DFT results

Formula; Case; Functional; Remark; ¹⁷O QCC (C_Q) [MHz]
a-InGaZnO4 (cooling rate 270 K/ps); "O atom (bonded to 1 In and 3 Zn; 2.85 Å from the defect) at interstitial H (charge -1; as a hydroxyl; nearest metals Zn at 2.4 Å, Zn at 2.5 Å, Ga at 2.5 Å, Zn at 2.9 Å and Zn at 3.1 Å)"; HSE06 on r²SCAN geometries; "such values missed their lab check; a learned potential made the glass; metals trap two of the electrons, and in HSE06 such forms are almost never as stable as charge +1"; -1.01